First-principles data

formula  case  functional  remark  energy relative to AbC AccA stacking [meV per unit cell]
a bilayer of GaSe-type Ga2SeTe (Te-Ga-Ga-Se from the bottom) on ZrSe2 midway between AbC AccA and AbC BaaB stacking  sites lettered from the bottom, anions in capitals, strained to a common lattice  HSE06-D3(BJ) on r²SCAN+rVV10 geometries  not checked against measurements; sensitive to the layer spacing, which this method didn't relax  39.63